Calculated properties

At the r2SCAN level, ScNiCu2 [Pmmn] shows an average volume per atom of 13.3 Å3/atom.
According to r2SCAN, Li13InNb14O28 [P-3] has an average volume per atom of 9.9 Å3/atom.